Task: estimate the PBEsol on r²SCAN+rVV10 geometries result for a freestanding (0001)-oriented film of wurtzite GaN (P63mc, 3 cation layers thick) (2×2 supercell, 3 OH⁻ adsorbed on the positive surface and as many H⁺ on the negative surface per 35 Å² cell) (remark: not checked against measurements; sensitive to the arrangement of H).
Answer: vacuum level at the polarization's positive face minus that at its negative face 0.63 eV

Q: What does r²SCAN+rVV10 give for the band of the bend of CH bonded to two C and Ru (mixed with the C-C stretch of CH bonded to two C and Ru; the 3rd highest in wavenumber of 4 such; 3 modes per cell) at the reacting site after the step N-H* + Ru(EtCp)(dmpd) → N-Ru(EtCp)* + Hdmpd (dmpd = 2,4-dimethylpentadienyl) on β-Si3N4(0001) with NH2 and NH coverages of 6.0 and 6.0 nm⁻² (computational cell 1.5 nm² in area) (remark: not checked against measurements; the product may have lower forms)?
A: The infrared intensity (per cell, field normal to the surface) is 13 km/mol.

Q: What does PBEsol with spin–orbit coupling + Landauer transport give for an hcp Hf bicrystal boundary of symmetric tilt type, GB plane (30-34), tilt axis [1-210] (remark: the same calculation in r2SCAN missed its lab check)?
A: The specific resistance is 2.83 fΩ m², the mean electron reflection probability is 60.3 % and the Landauer conductance per area is 0.2127 ×10¹⁵ S/m².

Q: What does r²SCAN on HSE06 geometries give for the Sn-Se pair (Sn_Si–Se_Si) in diamond cubic Si (charge +1, spin 1/2, about C3v symmetry, nucleus: Se with 3 Si at 2.51 Å and 1 Sn at 2.71 Å, part of the defect, 2.51 Å from the atom with the most spin) (remark: probably depends on the cell's size)?
A: The net spin on the atom (in its Voronoi cell) is 0.023 electrons.

Task: estimate the HSE06-D3(BJ)//r²SCAN+rVV10 result for the ligand transfer F* + TiCl4 → Cl* + TiFCl3, which hands Cl to the added Zn atom (originally bonded to 5 F) on ZnF2(110) slab with one more ZnF2 unit (periodic surface cell, 1.65 nm² in area) (remark: not checked against measurements; the product has a lower form).
Answer: reaction energy (from the separated reactants to the separated products) -0.40 eV and desorption energy of the gaseous product 0.98 eV

Q: What does rev-vdW-DF2 give for an ordered monolayer of the thiol C12H23F3S (R-SH → RS* + H*, R = 12,12,12-trifluorododecyl, H* on a surface anion) on uncovered (110) surface of TiO2 with the rutile structure (Γ = 3.92 molecules nm⁻², 3/cell) (remark: sensitive to the slab's thickness; not every molecule is bonded to the surface; protons moved, so the layer isn't quite the equation's product)?
A: The number of gauche bonds in the tails is 0 per cell, the mean number of bonds to the surface is 0.67 per molecule and the mean bond length from the molecule's S to the surface's Ti is 2.41 Å.

Q: What does hybrid DFT (HSE06) give for C interstitial near the nitrided SiO2–4H-SiC(11-20) interface (2.3 Å into the 4H-SiC from interface 2, bonded to 1 C + 1 N + 1 Si at charge +2, bonded to 4 Si at charge -1) (remark: one site in one model; its depth differs with its charge)?
A: The net spin moment (charge state +2) is 0.00 μB, the length of the C atom's shortest bond, to N (charge state +2) is 1.326 Å and the intrinsic atomic orbital (IAO) charge of the C atom (charge state +2) is -0.06 e.

Task: estimate the DD-RSH-CAM result for a Co interstitial (Co_i) in cubic Zn3MgSe4 [P-43m] (ordered phase of the alloy) (remark: a lower state may be missing; less sure for a partly filled d or f shell; this method missed its lab check).
Answer: transition level above valence band (+2/+1) 2.00 eV and transition level below conduction band (+2/+1) 1.37 eV

Task: estimate the r²SCAN+rVV10 result for an N atom (in a molecule with no bond to the surface; bonded to 2 C and Si; accepting an H bond from O; one of 2 alike) of intact adsorbed SiH2(NMe2)2 on α-cristobalite SiO2(101) surface with 4.9 single silanol groups per nm² (adsorbed at an areal density of 0.61/nm²).
Answer: bond length N-C 1.46 Å, bond length N-Si 1.74 Å, hydrogen-bond length from H to its acceptor (accepted from O) 1.85 Å and height above the adsorbate-free surface's top heavy atom 1.9 Å

Task: estimate the harmonic transition-state theory on optB88-vdW//rev-vdW-DF2 result for loss of the CH3N(CH2)CH2CH(CH3)O ligand from adsorbed Cu(CH3N(CH2)CH2CH(CH3)O), leaving Cu* and CH3N(CH2)CH2CH(CH3)O* on Al/Cu-terminated θ-CuAl2(101) (remark: the same calculation in rev-vdW-DF2 missed its lab check on barriers; the surface itself rearranges; an earlier saddle may be higher).
Answer: log10 of the forward rate constant in s⁻¹ (200 °C) 6.2, log10 of the forward rate constant in s⁻¹ (300 °C) 7.3, log10 of the forward rate constant in s⁻¹ (400 °C) 8.1 and log10 of the backward rate constant in s⁻¹ (300 °C, per site at unit coverages) 7.9

Task: estimate the r²SCAN with HSE06 band edges result for interstitial Fe in ZrO2 [Pca21] (remark: a lower state may be missing; less sure for a partly filled d or f shell; an unsure finite-size correction; the carriers may be the host's own; a charge may not be stable; the host's gap may be too narrow).
Answer: transition level above valence band (+5/+4) 0.49 eV and transition level below conduction band (+5/+4) 5.00 eV

Q: What does PBE0-D3(BJ)//ωB97X-D3(BJ) give for the reactant complex of the gas-phase abstraction Rh(EtCp)(chd) + F → Rh(cyclo[C(CHCH3)CHCHCHCH])(chd) + HF (doublet; chd: 1,3-cyclohexadiene) (remark: not checked against measurements)?
A: The enthalpy at 298 K relative to the separated reactants is -232.5 kJ/mol.

Task: estimate the CCSD(T) with measured sublimation enthalpies and rev-vdW-DF2's formation energy of the solid result for the reaction ScCp3(g) + 1/2 Si2Cl6(g) + 3 H2(g) → ScSi(s) + 3 CpH(g) + 3 HCl(g).
Answer: reaction enthalpy at 298 K 3.94 eV

Q: What does harmonic transition-state theory on RPBE//rev-vdW-DF2 give for the reaction Ir(MeCp)* + O* → Ir(cyclo[C(CH2)CHCHCHCH])* + OH* on Ir(100) (remark: an adsorbate's ring lies on the surface, and has nearly left its metal)?
A: The log10 of the backward rate constant in s⁻¹ (300 °C, per site at unit coverages) is 6.5.

Q: What does ωB97M-V/SMD//B3LYP-D4 give for the first saddle point along the In–N bond-breaking path for In(NH2)2(NH3)-NHIn(NH2)2(NH3) (InN cluster model) + F⁻ in water (3 further explicit waters, etchant at 1 mol/L, a path on which the metal first binds the new group; at this point: In-F forms)?
A: The In-N Wiberg bond order (bond to the leaving group) is 0.38, the intrinsic atomic orbital charge on the central In is 1.41 e, the intrinsic atomic orbital charge on the leaving N is -1.02 e and the In-F Wiberg bond order (forming bond) is 0.12.

Q: What does r²SCAN on HSE06 geometries give for the O-B pair (O_C–B_C) in cubic C [Fd-3m] (charge 0, spin 1/2, about Cs symmetry, nucleus: C with 4 C at 1.53 to 1.55 Å, 2.32 Å from the atom with the most spin, mean of 2 alike)?
A: The net spin on the atom (in its Voronoi cell) is 0.040 electrons.